Q: What does r2SCAN give for the Al_Ge-F_i associate in diamond-cubic germanium (Fd-3m, cubic) (at the measured lattice, charge -2, C3v symmetry, atom: the defect's Al, with 1 F and 4 Ge as neighbours)?
A: The on-site force constant along the stiffest axis (all other atoms fixed) is 13.7 eV/Å², the second-largest eigenvalue of the single-atom Hessian (all other atoms frozen) is 12.5 eV/Å² and the minimum principal value of the onsite force-constant tensor Φ_ii (all other atoms clamped) is 12.5 eV/Å².

Q: What does r2SCAN give for the point defect Al_Y in cubic yttrium(III) oxide (Ia-3, cubic) (charge +2, C2 symmetry, atom: the defect's Al, with 4 O as neighbours)?
A: The on-site force constant along the stiffest axis (all other atoms fixed) is 19.7 eV/Å², the second-largest eigenvalue of the single-atom Hessian (all other atoms frozen) is 18.6 eV/Å² and the minimum principal value of the onsite force-constant tensor Φ_ii (all other atoms clamped) is 16.5 eV/Å².

Q: What does r2SCAN give for the point defect H_i in rhombohedral perovskite lanthanum aluminum oxide (charge -1, Ci symmetry, atom: the defect's H, with 2 La and 4 O as neighbours)?
A: The on-site force constant along the stiffest axis (all other atoms fixed) is 15.5 eV/Å², the second-largest eigenvalue of the single-atom Hessian (all other atoms frozen) is 4.31 eV/Å², the minimum principal value of the onsite force-constant tensor Φ_ii (all other atoms clamped) is 4.11 eV/Å² and the harmonic zero-point energy difference (H minus D) is 74 meV.

Task: estimate the r2SCAN result for the C_B-v_B associate in cubic boron nitride (charge 0, Cs symmetry, atom: the defect's C, with 4 N as neighbours).
Answer: on-site force constant along the stiffest axis (all other atoms fixed) 45.9 eV/Å², second-largest eigenvalue of the single-atom Hessian (all other atoms frozen) 37.4 eV/Å² and minimum principal value of the onsite force-constant tensor Φ_ii (all other atoms clamped) 31.6 eV/Å²

Task: estimate the r2SCAN result for the Fe_Ga-Be_i associate in wurtzite gallium(III) nitride (charge +1, Cs symmetry, atom: the defect's Be, with 3 N, 1 Fe and 3 Ga as neighbours).
Answer: on-site force constant along the stiffest axis (all other atoms fixed) 21.7 eV/Å², second-largest eigenvalue of the single-atom Hessian (all other atoms frozen) 12.3 eV/Å² and minimum principal value of the onsite force-constant tensor Φ_ii (all other atoms clamped) 7.62 eV/Å²

Q: What does r2SCAN give for the O_Se-H_i associate in 2H-tungsten(IV) selenide (2H polytype, at the measured lattice, charge 0, C3v symmetry, atom: the defect's O, with 1 H and 3 W as neighbours) (remark: a nearby empty level may soften the modes too much)?
A: The on-site force constant along the stiffest axis (all other atoms fixed) is 49.1 eV/Å², the second-largest eigenvalue of the single-atom Hessian (all other atoms frozen) is 11.7 eV/Å² and the minimum principal value of the onsite force-constant tensor Φ_ii (all other atoms clamped) is 11.5 eV/Å².

Task: estimate the r2SCAN result for the P_Si-v_Si associate in zircon (ZrSiO4) (charge -3, Cs symmetry, atom: the defect's P, with 4 O as neighbours).
Answer: on-site force constant along the stiffest axis (all other atoms fixed) 74.3 eV/Å², second-largest eigenvalue of the single-atom Hessian (all other atoms frozen) 60.6 eV/Å² and minimum principal value of the onsite force-constant tensor Φ_ii (all other atoms clamped) 54.9 eV/Å²

Task: estimate the r2SCAN result for the Mg_Si-F_i associate in 4H-carborundum (P63mc, hexagonal) (4H polytype, charge +1, C1 but nearly Cs symmetry, atom: the defect's F, with 1 C and 1 Mg as neighbours) (remark: the ground state's spin is unsure).
Answer: on-site force constant along the stiffest axis (all other atoms fixed) 40.0 eV/Å², second-largest eigenvalue of the single-atom Hessian (all other atoms frozen) 3.35 eV/Å² and minimum principal value of the onsite force-constant tensor Φ_ii (all other atoms clamped) 1.79 eV/Å²

Task: estimate the r2SCAN result for the N_O-N_O associate in rutile germanium oxide (charge -1, C1 symmetry, atom: the defect's N with the shorter distance to its nearest Ge, with 3 Ge as neighbours).
Answer: on-site force constant along the stiffest axis (all other atoms fixed) 41.0 eV/Å², second-largest eigenvalue of the single-atom Hessian (all other atoms frozen) 28.1 eV/Å² and minimum principal value of the onsite force-constant tensor Φ_ii (all other atoms clamped) 7.70 eV/Å²

Task: estimate the r2SCAN result for the point defect H_i in calcium difluoride (Fm-3m, cubic) (charge -1, Oh symmetry, atom: the defect's H, with 8 F and 4 Ca as neighbours).
Answer: on-site force constant along the stiffest axis (all other atoms fixed) 3.31 eV/Å², second-largest eigenvalue of the single-atom Hessian (all other atoms frozen) 3.24 eV/Å², minimum principal value of the onsite force-constant tensor Φ_ii (all other atoms clamped) 3.20 eV/Å² and harmonic zero-point energy difference (H minus D) 50 meV